We ran MACE-MPA-0 (machine-learned potential) on Hg substituting for Sb in SnSb2Te4 [R-3m] (1 in 8) (remark: doubtful: it includes the strain energy of another functional's geometry) and found that its ΔE_sub is 0.25 eV. We ran DFT (PBEsol) on a neutral As monovacancy (VAs) (site 4 of 6) in monoclinic B₈PAs₆Sb [#8] (cell size N_atoms = 32) and found that its calculated energy separation between the highest filled and lowest empty states is 0.000 eV. We ran DFT (PBEsol) on Cu substituting for Co (CuCo) (next to 4 Co, 2 Mn, 4 Ni and 2 Pt) in orthorhombic Ni₃PtCo₃Mn [#25] (1-in-12 replacement) and found that its D(E) averaged from about 0.4 eV below to about 0.4 eV above E_F is 1.346 states/eV per atom, its spin polarization P close to the Fermi level is -24.74 %, its total magnetization of the cell is 37.41 Bohr magnetons and its maximum local spin moment is 2.924 Bohr magnetons. We ran WC on monoclinic FeTaO₄ (iron orthotantalate) [#12] and found that its calculated energy band gap is 0.18 eV. When neutral F at an interstitial site (Fᵢ) in trigonal PbCoIrO₆ [#149] (cell size N_atoms = 27) is calculated with DFT (r2SCAN) (remark: doubtful: the cells may be in different spin or electronic states, so their differences needn't come from the stated change), the D(E) averaged from about 0.4 eV below to about 0.4 eV above E_F is 0.499 states/eV per atom. When the (010) surface plane of double perovskite OsFeCa₂O₆ (d_slab = 11.0 Å) is calculated with DFT (r2SCAN), the maximum local spin moment is 3.950 Bohr magnetons. When a neutral Rb monovacancy (VRb) in tetragonal K₂RbCsOI₂ [#107] (cell size N_atoms = 35) is calculated with hybrid DFT (HSE06), the calculated widest gap in the density of states around E_F is 1.909 eV, the calculated energy separation between the highest filled and lowest empty states is 0.593 eV, the total magnetization of the cell is 1 Bohr magnetons and the maximum local spin moment is 0.912 Bohr magnetons. We ran HSE12s on the (010) surface plane of monoclinic Sn₂Au₃Pd₂ [#12] (d_slab = 8.7 Å) and found that its workfunction is 4.58 eV. We ran MS-PBEl on Si substituting for Sb (next to 4 Ga) in Ga3Al2P3Sb2 [R3m] (1 in 8) and found that its D(E) averaged from about 0.4 eV below to about 0.4 eV above E_F is 0.072 states/eV per atom. When a neutral Pd-on-Ge antisite in PdGeTe [P213] (24-atom cell) is calculated with OFR2, the D(E) averaged from about 0.4 eV below to about 0.4 eV above E_F is 0.378 states/eV per atom. We ran GAM on neutral Sc on the Ir site (ScIr) in cubic CoIrTiSc [#216] (32-atom supercell, elemental reference states) (remark: doubtful: it includes the strain energy of another functional's geometry) and found that its E_f is 3.40 eV. When monoclinic ZnSnMg₂O₄ [#6] is calculated with DFT (LDA), the calculated widest gap in the density of states around E_F is 1.307 eV and the calculated energy separation between the highest filled and lowest empty states is 1.307 eV. We ran r2SCAN+D3(BJ) on the (001) surface plane of orthorhombic Ag₂SeO₄ (silver(I) selenate) [#70] (d_slab = 12.5 Å) and found that its ionization potential is 6.51 eV. When Zr2PdNi3Al2 [P3m1] is calculated with optB88-vdW, the D(E) averaged from about 0.4 eV below to about 0.4 eV above E_F is 0.631 states/eV per atom. We ran mBEEF on Pt substituting for Ir (PtIr) (4-fold site) in tetragonal AlIr₅Mg₂B₂ [#127] (1-in-20 replacement) and found that its D(E) averaged from about 0.4 eV below to about 0.4 eV above E_F is 0.262 states/eV per atom. When a neutral Te vacancy (site 6 of 7) in Ge2Sb4SeTe7 [Pm] (28-atom cell, from the pure elements) is calculated with hybrid DFT (HSE06) (remark: doubtful: it includes the strain energy of another functional's geometry), the E_f is 1.48 eV. We ran DFT (r2SCAN) on a neutral Ta monovacancy (VTa) (9-fold site) in orthorhombic Ta₅B₂P [#69] (cell size N_atoms = 32) and found that its mean outward relaxation of the nearest neighbours around the defect is -0.032 angstrom and its maximum change in position of a host atom is 0.110 angstrom. We ran DFT (r2SCAN) on Y substituting for Lu in M-type LuTaO4 [C2/c] (1 in 4) and found that its ΔE_sub is -0.22 eV. When tetragonal Al₅NiCoTi [#107] is calculated with HSE12s, the calculated energy band gap is 0.00 eV. When Br substituting for S (BrS) (site 1 of 2) in a sheet of Zr₃S₅Te (1-in-20 replacement) is calculated with hybrid DFT (HSE06), the workfunction is 5.10 eV. When hexagonal NbScN₂ [#194] is calculated with MACE-MPA-0 (machine-learned potential), the V/N is 11.0 Å³ per atom. We ran hybrid DFT (HSE06) on B substituting for C (3-fold site) in Y2Cr2C3 [C2/m] (1 in 12) and found that its D(E) averaged from about 0.4 eV below to about 0.4 eV above E_F is 0.356 states/eV per atom. We ran hybrid DFT (HSE06) on the (11-20) surface of TaW3N4 [P-6m2] (4.3 Å film) and found that its workfunction is 4.04 eV. We ran DFT (r2SCAN) on a neutral Cl monovacancy (VCl) (site 1 of 2) in cubic CoZr₆Cl₁₅ [#229] (cell size N_atoms = 44) and found that its mean outward relaxation of the nearest neighbours around the defect is 0.098 angstrom and its maximum change in position of a host atom is 0.098 angstrom. When Al2Ga4P5As [P1] is calculated with DFT (PBEsol), the enthalpy of formation is -0.44 eV/atom. When the (010) surface plane of monoclinic HfSc₂Ca₃As₆ [#12] (d_slab = 11.8 Å) is calculated with hybrid DFT (HSE06), the calculated energy band gap is 0.95 eV. We ran DFT (LDA) on orthorhombic Bi₃Hf [#63] and found that its D(E) averaged from about 0.4 eV below to about 0.4 eV above E_F is 0.572 states/eV per atom. When a neutral Ir vacancy (8-fold site) in Ir6CoGa5 [Immm] (24-atom cell) is calculated with hybrid DFT (HSE06), the D(E) averaged from about 0.4 eV below to about 0.4 eV above E_F is 0.185 states/eV per atom, the spin polarization P close to the Fermi level is -10.62 %, the total magnetization of the cell is 5.204 Bohr magnetons and the maximum local spin moment is 2.367 Bohr magnetons. We ran DFT (PBEsol) on Cl substituting for P in Pd5ZnP [P4/mmm] (1 in 4) and found that its ΔE_sub is 3.12 eV. When rhombohedral Sb₄Se₃ [#166] is calculated with MVS, the D(E) averaged from about 0.4 eV below to about 0.4 eV above E_F is 0.081 states/eV per atom. We ran DFT (PBEsol) on the (101) surface plane of tetragonal BiTb₂O₂ [#139] (d_slab = 7.4 Å) and found that its nearest-neighbor distance averaged over all atoms is 2.371 angstrom, its distance between the top and bottom atomic planes of the slab is 5.889 angstrom and its shortest interatomic distance is 2.103 angstrom. When vanadium substituting for Ag in chalcopyrite silver aluminium diselenide (V doping level: 10%) is calculated with BLYP, the calculated widest gap in the density of states around E_F is 1.306 eV and the calculated energy separation between the highest filled and lowest empty states is 0.000 eV. Experiment gives undoped AgAlSe2 (chalcopyrite, I-42d) a band gap of 2.55 eV.